Relaxed structures from a DFT study of a free-standing (001) film of 6 cation layers cut from monoclinic (P21/c) ZrO2; 2×1 cell, bare, doped with 1 N for O and 1 F for O per 54 Å² cell

They can include metastable forms, forms that only their symmetry keeps from distorting, and reference structures, such as a clean host or a free molecule. Many lattices were held, and may come from another functional. Learned potentials proposed many of the starting structures, and made any amorphous part.

A film (1 F, 1 N, 46 O and 24 Zr atoms), relaxed in r2SCAN+rVV10:
72
Lattice="10.2594 0 0 0 5.2336 0 0 0 29.4" pbc="T T F"
O 9.222 1.494 7
O 6.865 4.351 7.025
O 3.999 4.383 7.053
O 1.041 4.095 7.203
Zr 8.027 0.354 8.02
Zr 5.479 3.402 7.999
Zr 0.075 2.692 8.143
Zr 2.537 4.873 8.273
O 1.617 1.492 8.646
O 6.678 1.769 8.591
O 8.973 4.006 9.141
O 3.886 3.627 9.454
O 3.846 0.958 9.583
O 9.108 1.359 9.678
O 6.349 4.123 9.755
O 1.238 3.851 9.865
Zr 2.606 2.312 10.503
Zr 7.585 2.516 10.482
Zr 9.985 5.017 10.84
Zr 4.803 5.004 10.913
O 6.352 1.176 11.338
O 1.235 1.07 11.378
O 8.424 3.932 11.801
O 3.273 3.874 11.944
O 3.682 1.294 12.191
O 8.789 1.333 12.215
O 5.757 4.112 12.605
O 0.554 4.151 12.618
Zr 7.274 0.241 13.134
Zr 2.125 0.194 13.152
Zr 4.401 2.836 13.534
Zr 9.528 2.827 13.508
O 5.978 1.548 14.004
O 0.85 1.557 14.01
O 2.853 3.946 14.532
O 7.999 3.954 14.46
O 3.26 1.289 14.797
O 8.378 1.29 14.839
O 0.136 3.682 15.303
O 5.264 3.68 15.303
Zr 1.709 2.401 15.776
Zr 6.833 2.391 15.8
Zr 4.001 5.04 16.173
Zr 9.109 5.001 16.163
O 0.383 1.101 16.68
O 5.549 1.081 16.683
O 2.428 3.937 17.136
O 7.584 3.905 17.084
O 2.831 1.367 17.406
O 7.949 1.311 17.496
O 10.01 4.109 17.971
O 4.858 4.167 17.965
Zr 1.301 0.215 18.399
Zr 6.447 0.183 18.498
Zr 8.697 2.789 18.806
Zr 3.499 2.911 18.797
O 10.07 1.222 19.495
O 4.879 1.348 19.471
N 7.243 3.91 19.705
O 2.25 4.241 19.751
O 2.292 1.56 19.95
O 7.45 1.277 20.206
O 9.745 3.542 20.744
O 4.478 3.719 20.711
Zr 3.738 0.348 20.973
Zr 0.612 1.956 21.191
Zr 6.126 2.612 21.166
Zr 8.326 4.897 21.308
O 5.11 1.131 22.106
O 9.658 0.904 22.224
F 2.206 0.911 22.334
O 7.191 3.743 22.4

A film (1 F, 1 N, 46 O and 24 Zr atoms), relaxed in r2SCAN+rVV10:
72
Lattice="10.2594 0 0 0 5.2336 0 0 0 29.3" pbc="T T F"
O 9.221 1.487 6.977
O 6.866 4.345 6.997
O 4 4.377 7.028
O 1.043 4.083 7.176
Zr 8.025 0.347 7.997
Zr 5.48 3.397 7.973
Zr 0.075 2.685 8.118
Zr 2.537 4.864 8.247
O 1.613 1.482 8.625
O 6.677 1.764 8.567
O 8.975 4 9.115
O 3.887 3.618 9.428
O 3.845 0.949 9.555
O 9.106 1.353 9.656
O 6.352 4.121 9.727
O 1.24 3.845 9.838
Zr 2.606 2.304 10.477
Zr 7.583 2.51 10.458
Zr 9.985 5.009 10.815
Zr 4.803 4.998 10.887
O 6.35 1.171 11.316
O 1.232 1.067 11.359
O 8.426 3.925 11.774
O 3.275 3.868 11.917
O 3.681 1.287 12.16
O 8.787 1.324 12.195
O 0.559 4.135 12.586
O 5.761 4.102 12.575
Zr 2.125 0.185 13.124
Zr 7.271 0.235 13.113
Zr 4.405 2.827 13.507
Zr 9.531 2.82 13.482
O 0.84 1.535 14
O 5.974 1.535 13.986
O 8.003 3.942 14.429
O 2.854 3.935 14.504
O 3.261 1.28 14.756
O 8.373 1.28 14.823
O 0.144 3.688 15.268
O 5.265 3.673 15.276
Zr 1.712 2.397 15.745
Zr 6.835 2.388 15.785
Zr 3.998 5.039 16.145
Zr 9.097 4.983 16.138
O 0.352 1.126 16.693
O 5.552 1.082 16.678
O 7.581 3.903 17.043
O 2.431 3.926 17.102
O 2.842 1.347 17.339
O 7.956 1.291 17.49
O 10.024 4.055 17.933
O 4.865 4.166 17.94
Zr 1.275 0.216 18.353
Zr 6.443 0.175 18.479
Zr 8.773 2.714 18.816
Zr 3.523 2.884 18.752
O 4.868 1.356 19.479
O 10.014 1.051 19.588
N 7.27 3.851 19.646
O 2.323 4.295 19.694
O 2.207 1.605 19.794
O 7.418 1.222 20.191
O 9.802 3.471 20.712
O 4.466 3.688 20.741
Zr 3.551 0.325 20.899
Zr 6.179 2.694 21.055
Zr 8.429 4.886 21.24
Zr 0.662 1.836 21.292
F 5.18 1.076 22.083
O 2.251 0.903 22.211
O 9.581 0.889 22.301
O 7.213 3.773 22.323

A film (1 F, 1 N, 46 O and 24 Zr atoms), relaxed in r2SCAN+rVV10:
72
Lattice="10.2594 0 0 0 5.2336 0 0 0 29.4" pbc="T T F"
O 9.221 1.471 6.998
O 6.864 4.326 7.025
O 3.998 4.354 7.049
O 1.035 4.074 7.2
Zr 8.028 0.329 8.018
Zr 5.479 3.375 7.998
Zr 0.076 2.669 8.141
Zr 2.537 4.848 8.267
O 1.621 1.471 8.636
O 6.679 1.743 8.589
O 8.97 3.978 9.143
O 3.885 3.602 9.45
O 3.848 0.931 9.574
O 9.109 1.331 9.676
O 6.347 4.094 9.757
O 1.234 3.824 9.862
Zr 2.606 2.286 10.495
Zr 7.587 2.49 10.48
Zr 9.981 4.989 10.842
Zr 4.802 4.981 10.91
O 6.351 1.152 11.338
O 1.237 1.039 11.367
O 8.416 3.906 11.805
O 3.27 3.852 11.938
O 3.683 1.276 12.177
O 8.787 1.307 12.215
O 0.546 4.128 12.624
O 5.747 4.097 12.614
Zr 2.128 0.167 13.14
Zr 7.267 0.223 13.136
Zr 4.395 2.811 13.535
Zr 9.521 2.802 13.512
O 0.85 1.534 13.995
O 5.975 1.53 14.008
O 2.842 3.916 14.526
O 7.983 3.928 14.467
O 3.263 1.256 14.768
O 8.374 1.264 14.843
O 0.107 3.626 15.32
O 5.251 3.654 15.323
Zr 1.705 2.362 15.758
Zr 6.841 2.383 15.806
Zr 4 5.03 16.171
Zr 9.078 4.966 16.172
O 0.413 1.006 16.663
O 5.538 1.089 16.699
O 2.44 3.911 17.122
O 7.537 3.895 17.1
O 2.836 1.351 17.34
O 7.954 1.31 17.508
O 9.96 4.084 17.958
O 4.799 4.225 18.04
Zr 1.294 0.099 18.356
Zr 6.414 0.247 18.524
Zr 3.512 2.821 18.771
Zr 8.681 2.782 18.861
O 10.186 1.29 19.442
O 4.974 1.467 19.548
O 1.941 3.725 19.73
N 7.244 4.011 19.734
O 2.452 1.18 19.777
O 7.516 1.385 20.216
O 9.704 3.585 20.755
O 4.362 3.774 20.829
Zr 0.993 2.182 20.945
Zr 3.801 0.476 21.246
Zr 6.119 2.751 21.172
Zr 8.351 4.961 21.267
F 9.748 1.1 22.1
O 5.314 1.221 22.194
O 2.27 1.317 22.232
O 7.209 3.883 22.402

A film (1 F, 1 N, 46 O and 24 Zr atoms), relaxed in r2SCAN+rVV10:
72
Lattice="10.2594 0 0 0 5.2336 0 0 0 29.3" pbc="T T F"
O 9.233 1.499 6.989
O 4.012 4.393 7.039
O 6.88 4.358 7.005
O 1.054 4.097 7.192
Zr 8.036 0.359 8.01
Zr 5.494 3.411 7.981
Zr 0.084 2.697 8.132
Zr 2.549 4.879 8.259
O 1.622 1.495 8.641
O 6.692 1.78 8.578
O 8.986 4.012 9.129
O 3.898 3.63 9.439
O 3.855 0.963 9.563
O 9.119 1.366 9.665
O 6.364 4.139 9.73
O 1.249 3.859 9.86
Zr 2.62 2.317 10.491
Zr 7.6 2.53 10.47
Zr 10 5.031 10.83
Zr 4.81 5.007 10.894
O 6.359 1.184 11.32
O 1.25 1.081 11.377
O 8.441 3.953 11.782
O 3.285 3.88 11.934
O 3.702 1.296 12.168
O 8.795 1.362 12.193
O 5.781 4.097 12.565
O 0.561 4.17 12.632
Zr 2.148 0.2 13.14
Zr 7.275 0.252 13.096
Zr 4.434 2.829 13.524
Zr 9.543 2.842 13.508
O 5.984 1.526 14.007
O 0.853 1.556 14.01
O 8.005 3.977 14.442
O 2.857 3.925 14.521
O 3.266 1.273 14.764
O 8.39 1.303 14.781
O 5.293 3.687 15.267
O 0.11 3.637 15.37
Zr 1.718 2.399 15.762
Zr 6.872 2.381 15.828
Zr 4.013 5.021 16.136
Zr 9.048 5.077 16.106
O 0.426 1.022 16.704
O 5.52 1.089 16.678
O 7.688 3.869 17.104
O 2.442 3.951 17.132
N 7.965 1.253 17.45
O 2.882 1.385 17.367
O 4.931 4.105 17.877
F 10.131 3.934 18.035
Zr 6.449 0.18 18.417
Zr 1.439 0.267 18.405
Zr 8.699 2.528 18.842
Zr 3.583 2.912 18.803
O 4.925 1.356 19.455
O 10.082 1.006 19.553
O 7.294 3.836 19.638
O 2.341 4.273 19.723
O 2.279 1.601 19.851
O 7.479 1.219 20.15
O 9.771 3.409 20.736
O 4.547 3.712 20.676
Zr 3.647 0.343 21.041
Zr 6.09 2.516 21.173
Zr 0.675 1.778 21.314
Zr 8.424 4.812 21.273
O 5.154 1.095 22.113
O 2.185 0.842 22.256
O 9.55 0.831 22.287
O 7.226 3.689 22.311

A film (1 F, 1 N, 46 O and 24 Zr atoms), relaxed in r2SCAN+rVV10:
72
Lattice="10.2594 0 0 0 5.2336 0 0 0 29.3" pbc="T T F"
O 9.25 1.495 6.977
O 6.891 4.344 7.016
O 4.029 4.374 7.038
O 1.062 4.097 7.184
Zr 8.06 0.351 7.998
Zr 5.506 3.394 7.99
Zr 0.106 2.689 8.124
Zr 2.564 4.867 8.254
O 1.654 1.493 8.616
O 6.705 1.756 8.58
O 8.995 3.997 9.127
O 3.909 3.618 9.435
O 3.873 0.946 9.574
O 9.137 1.35 9.653
O 1.26 3.842 9.845
O 6.369 4.103 9.757
Zr 2.634 2.307 10.487
Zr 7.612 2.498 10.474
Zr 9.999 5.005 10.82
Zr 4.825 4.992 10.905
O 1.256 1.057 11.346
O 6.37 1.169 11.341
O 8.436 3.926 11.794
O 3.3 3.862 11.922
O 3.702 1.286 12.179
O 8.811 1.33 12.185
O 0.57 4.14 12.592
O 5.774 4.104 12.618
Zr 2.132 0.183 13.113
Zr 7.303 0.232 13.127
Zr 4.441 2.82 13.533
Zr 9.547 2.82 13.502
O 5.984 1.503 14.03
O 0.874 1.553 13.989
O 2.866 3.942 14.492
O 8.007 3.925 14.469
O 3.265 1.278 14.769
O 8.412 1.262 14.785
O 0.16 3.666 15.291
O 5.243 3.625 15.353
Zr 1.706 2.396 15.768
Zr 6.895 2.352 15.829
Zr 3.984 5.068 16.076
Zr 9.082 5.005 16.175
O 5.547 1.012 16.708
O 0.432 1.054 16.675
O 2.566 3.886 17.126
O 7.553 3.936 17.09
O 2.866 1.302 17.375
N 8.009 1.318 17.465
F 4.988 4.039 17.942
O 10.078 3.995 17.944
Zr 1.33 0.153 18.382
Zr 6.585 0.231 18.44
Zr 8.835 2.649 18.819
Zr 3.498 2.79 18.84
O 4.926 1.302 19.433
O 10.093 1.044 19.577
O 7.332 3.834 19.647
O 2.325 4.219 19.706
O 2.281 1.551 19.87
O 7.478 1.183 20.188
O 4.548 3.662 20.616
O 9.785 3.413 20.791
Zr 3.644 0.28 21.034
Zr 6.094 2.472 21.155
Zr 0.665 1.747 21.346
Zr 8.401 4.792 21.318
O 5.13 1.068 22.102
O 2.171 0.75 22.248
O 9.535 0.822 22.323
O 7.183 3.66 22.323

A film (1 F, 1 N, 46 O and 24 Zr atoms), relaxed in r2SCAN+rVV10:
72
Lattice="10.2594 0 0 0 5.2336 0 0 0 29.3" pbc="T T F"
O 9.205 1.519 7.005
O 3.994 4.435 7.035
O 6.863 4.387 6.999
O 1.041 4.105 7.189
Zr 8.003 0.385 8.025
Zr 5.473 3.443 7.971
Zr 0.058 2.722 8.14
Zr 2.527 4.902 8.257
O 6.658 1.811 8.584
O 1.583 1.507 8.656
O 8.966 4.043 9.13
O 3.875 3.649 9.43
O 3.826 0.985 9.563
O 9.083 1.395 9.688
O 6.344 4.178 9.717
O 1.228 3.885 9.859
Zr 2.593 2.34 10.491
Zr 7.562 2.561 10.479
Zr 9.981 5.051 10.833
Zr 4.788 5.031 10.889
O 6.336 1.206 11.326
O 1.217 1.116 11.397
O 8.429 3.968 11.779
O 3.27 3.9 11.924
O 3.674 1.313 12.168
O 8.772 1.369 12.232
O 5.774 4.103 12.543
O 0.552 4.174 12.622
Zr 7.256 0.259 13.109
Zr 2.116 0.231 13.157
Zr 4.405 2.849 13.501
Zr 9.546 2.848 13.516
O 5.965 1.544 13.999
O 0.817 1.551 14.053
O 8.011 3.996 14.434
O 2.861 3.948 14.502
O 3.257 1.305 14.77
O 8.357 1.322 14.861
O 5.3 3.71 15.234
O 0.136 3.713 15.344
Zr 1.753 2.449 15.82
Zr 6.803 2.424 15.798
Zr 3.968 5.028 16.149
Zr 9.097 5.054 16.105
O 5.587 1.083 16.715
O 0.35 1.143 16.797
O 7.817 3.74 17.074
N 2.45 3.979 17.172
O 2.92 1.389 17.369
O 7.967 1.157 17.552
O 5.02 4.067 17.855
F 10.113 3.999 18.042
Zr 1.48 0.259 18.384
Zr 6.338 0.205 18.497
Zr 3.523 3.004 18.784
Zr 8.754 2.553 18.857
O 4.923 1.401 19.459
O 10.061 0.993 19.6
O 7.352 3.884 19.588
O 2.29 1.641 19.847
O 2.321 4.32 19.834
O 7.479 1.288 20.162
O 4.646 3.867 20.598
O 9.753 3.409 20.653
Zr 3.653 0.43 21.053
Zr 6.112 2.618 21.163
Zr 8.484 4.9 21.22
Zr 0.704 1.824 21.306
O 5.13 1.249 22.125
O 2.201 0.937 22.282
O 9.594 0.861 22.301
O 7.262 3.805 22.267

A film (1 F, 1 N, 46 O and 24 Zr atoms), relaxed in r2SCAN+rVV10:
72
Lattice="10.2594 0 0 0 5.2336 0 0 0 29.3" pbc="T T F"
O 9.228 1.475 6.996
O 6.873 4.331 7.033
O 4.015 4.354 7.039
O 1.052 4.072 7.188
Zr 8.039 0.334 8.023
Zr 5.488 3.375 8.001
Zr 0.085 2.675 8.133
Zr 2.552 4.848 8.256
O 1.629 1.471 8.626
O 6.69 1.746 8.598
O 8.983 3.983 9.139
O 3.895 3.605 9.439
O 3.857 0.934 9.575
O 9.122 1.337 9.678
O 1.246 3.83 9.849
O 6.358 4.096 9.769
Zr 2.6 2.282 10.486
Zr 7.607 2.498 10.486
Zr 10.009 5 10.84
Zr 4.816 4.987 10.904
O 1.237 1.057 11.369
O 6.359 1.17 11.352
O 8.432 3.924 11.804
O 3.28 3.85 11.908
O 3.686 1.276 12.179
O 8.795 1.323 12.224
O 0.575 4.124 12.614
O 5.738 4.148 12.651
Zr 7.277 0.233 13.142
Zr 2.172 0.139 13.194
Zr 4.362 2.804 13.485
Zr 9.567 2.808 13.497
O 0.88 1.531 14.031
O 6.034 1.604 14.038
O 8.019 3.913 14.465
N 2.978 3.95 14.596
O 3.321 1.319 14.775
O 8.431 1.24 14.858
O 0.158 3.676 15.299
F 5.444 3.78 15.31
Zr 1.783 2.459 15.733
Zr 6.971 2.328 15.816
Zr 9.16 4.964 16.192
Zr 3.897 5.097 16.195
O 0.366 1.121 16.738
O 5.585 1.093 16.672
O 7.626 3.851 17.093
O 2.398 3.962 17.208
O 2.86 1.369 17.35
O 7.964 1.264 17.511
O 4.896 4.13 17.862
O 10.031 4.056 17.999
Zr 1.297 0.252 18.411
Zr 6.364 0.213 18.457
Zr 8.786 2.715 18.83
Zr 3.503 2.963 18.834
O 4.862 1.384 19.435
O 10.003 1.094 19.594
O 7.272 3.889 19.619
O 2.274 4.312 19.78
O 2.215 1.641 19.851
O 7.39 1.246 20.157
O 4.536 3.786 20.623
O 9.692 3.472 20.718
Zr 3.573 0.394 21.039
Zr 6.053 2.565 21.159
Zr 0.625 1.849 21.326
Zr 8.358 4.908 21.271
O 5.071 1.18 22.106
O 2.122 0.898 22.266
O 9.5 0.898 22.304
O 7.159 3.769 22.295

A film (1 F, 1 N, 46 O and 24 Zr atoms), relaxed in r2SCAN+rVV10:
72
Lattice="10.2594 0 0 0 5.2336 0 0 0 29.3" pbc="T T F"
O 9.235 1.482 6.985
O 6.875 4.341 6.996
O 4.01 4.394 7.037
O 1.057 4.074 7.193
Zr 8.035 0.34 7.998
Zr 5.486 3.399 7.971
Zr 0.079 2.681 8.134
Zr 2.546 4.863 8.262
O 1.614 1.476 8.649
O 6.681 1.76 8.559
O 8.985 4.002 9.116
O 3.891 3.61 9.433
O 3.845 0.942 9.572
O 9.107 1.347 9.665
O 6.357 4.118 9.724
O 1.242 3.844 9.867
Zr 2.613 2.304 10.492
Zr 7.567 2.492 10.457
Zr 9.99 5.009 10.828
Zr 4.821 5.001 10.896
O 6.341 1.173 11.31
O 1.232 1.073 11.384
O 8.44 3.898 11.769
O 3.285 3.872 11.93
O 3.686 1.287 12.175
O 8.784 1.3 12.198
O 5.78 4.085 12.579
O 0.546 4.171 12.648
Zr 2.128 0.186 13.136
Zr 7.315 0.175 13.175
Zr 9.493 2.787 13.448
Zr 4.439 2.815 13.499
O 6.013 1.528 13.997
O 0.899 1.608 14.034
O 2.875 3.914 14.52
N 8.116 3.952 14.531
O 3.314 1.251 14.777
O 8.439 1.317 14.831
O 5.287 3.671 15.272
F 0.311 3.795 15.317
Zr 6.913 2.47 15.736
Zr 1.843 2.335 15.781
Zr 4.049 5.018 16.16
Zr 9.014 5.048 16.188
O 0.404 1.126 16.662
O 5.599 1.071 16.679
O 2.457 3.909 17.12
O 7.558 3.921 17.161
O 2.882 1.327 17.359
O 7.99 1.31 17.467
O 10.029 4.04 17.901
O 4.888 4.165 17.948
Zr 1.307 0.216 18.365
Zr 6.39 0.236 18.451
Zr 8.777 2.744 18.817
Zr 3.512 2.925 18.818
O 4.874 1.386 19.45
O 10.026 1.122 19.511
O 7.255 3.891 19.653
O 2.256 4.274 19.725
O 2.225 1.596 19.825
O 7.409 1.249 20.144
O 9.694 3.483 20.685
O 4.479 3.73 20.68
Zr 3.579 0.367 21.028
Zr 6.041 2.546 21.167
Zr 0.638 1.845 21.27
Zr 8.337 4.887 21.284
O 5.093 1.122 22.096
O 2.122 0.893 22.239
O 9.518 0.896 22.253
O 7.162 3.735 22.315

A film (1 F, 1 N, 46 O and 24 Zr atoms), relaxed in r2SCAN+rVV10:
72
Lattice="10.2594 0 0 0 5.2336 0 0 0 29.3" pbc="T T F"
O 9.273 1.48 6.979
O 6.922 4.332 7.005
O 4.059 4.372 7.039
O 1.101 4.069 7.178
Zr 8.078 0.34 8
Zr 5.536 3.387 7.983
Zr 0.125 2.678 8.122
Zr 2.591 4.851 8.255
O 1.658 1.467 8.637
O 6.723 1.748 8.578
O 9.028 3.995 9.114
O 3.936 3.597 9.436
O 3.885 0.926 9.574
O 9.152 1.344 9.66
O 6.401 4.106 9.742
O 1.289 3.835 9.842
Zr 2.65 2.29 10.482
Zr 7.626 2.485 10.479
Zr 10.026 4.998 10.815
Zr 4.856 4.979 10.9
O 6.372 1.171 11.334
O 1.274 1.058 11.376
O 8.47 3.923 11.771
O 3.321 3.843 11.928
O 3.721 1.263 12.177
O 8.823 1.322 12.195
O 0.61 4.118 12.58
O 5.797 4.078 12.596
Zr 2.155 0.157 13.115
Zr 7.341 0.201 13.146
Zr 4.462 2.785 13.502
Zr 9.563 2.821 13.495
O 0.886 1.495 14.033
O 6.021 1.5 14.05
O 2.898 3.886 14.516
N 8.05 3.925 14.494
O 3.308 1.227 14.773
O 8.473 1.283 14.83
O 0.252 3.703 15.292
O 5.285 3.655 15.3
Zr 1.727 2.343 15.749
Zr 7.008 2.542 15.662
Zr 3.941 4.951 16.108
Zr 9.138 4.965 16.118
F 5.553 1.086 16.665
O 0.372 1.134 16.755
O 2.471 3.88 17.118
O 7.626 3.932 17.146
O 2.906 1.297 17.35
O 7.894 1.318 17.488
O 4.916 4.186 17.906
O 10.079 4.005 17.965
Zr 1.359 0.188 18.381
Zr 6.5 0.117 18.511
Zr 8.867 2.662 18.797
Zr 3.577 2.884 18.791
O 4.964 1.357 19.406
O 10.073 1.049 19.557
O 7.334 3.796 19.65
O 2.339 4.239 19.713
O 2.287 1.576 19.841
O 7.458 1.129 20.193
O 4.581 3.706 20.632
O 9.764 3.402 20.719
Zr 3.628 0.312 21.005
Zr 6.096 2.476 21.158
Zr 0.687 1.764 21.308
Zr 8.416 4.801 21.317
O 5.112 1.089 22.092
O 2.17 0.773 22.236
O 9.569 0.818 22.3
O 7.21 3.659 22.321
